DFT results

| compound | system | theory | smallest titanium–chlorine internuclear separation (central atom to ligand) [Å] | max. central atom-ligand distance d(Ti-Cl) [Å] | smallest titanium–oxygen internuclear separation (central atom to ligand) [Å] | max. central atom-ligand distance d(Ti-O) [Å] | narrowest Cl–Ti–Cl angle [deg] | maximum Cl-Ti-Cl angle [deg] |
|---|---|---|---|---|---|---|---|---|
| gaseous TiCl3(hfac)⁺ | doublet, cation of: trichloro(hexafluoroacetylacetonato)titanium | ωB97X-D3(BJ) | 2.107 | 2.299 | 1.891 | 1.899 | 67 | 112 |